First-principles data

cubic ZrO2 in Fm-3m by MACE-MPA-0 (machine-learned potential) => shear modulus (Hill average) 81.95 GPa, Young's modulus (Hill average) 219.9 GPa, elastic constant C11 509.4 GPa, elastic constant C12 91.98 GPa, elastic constant C44 38.58 GPa, Poisson's ratio (Hill average) 0.342 [observed: Young's modulus 210 GPa (cubic), C11 410 GPa (cubic, single crystal, Y2O3-stabilised, 4-20 wt% Y2O3), C12 110 GPa (cubic, single crystal, Y2O3-stabilised, 4-20 wt% Y2O3), C44 60 GPa (cubic, single crystal, Y2O3-stabilised, 4-20 wt% Y2O3), Poisson's ratio 0.31 (cubic, 298 K); ZrO2 (phase not stated): shear modulus 95 GPa (ceramic, 298 K, dense, CaO-stabilised)]
wurtzite InP in P6$_{3}$mc, no. 186 by GFN1-xTB (tight binding) => shear modulus (Hill average) 25.52 GPa, Young's modulus (Hill average) 68.03 GPa, elastic constant C11 103.5 GPa, elastic constant C12 52.02 GPa, elastic constant C13 43.26 GPa, elastic constant C33 126.8 GPa [observed: InP (F-43m): shear modulus 34 GPa; InP (zincblende, F-43m): Young's modulus 92 GPa (single crystal, 300 K, any direction within (111) plane, derived from measured elastic constants, ultrasound velocity)]
LiZnN in P$\bar{4}$3m, no. 215 by AM05 => mean electron mass 0.18 electron masses
HfZr$_{2}$N$_{3}$ in P2/m, no. 10 by DFT-r2SCAN => density of states within about 0.4 eV of the Fermi level 0.307 states/eV per atom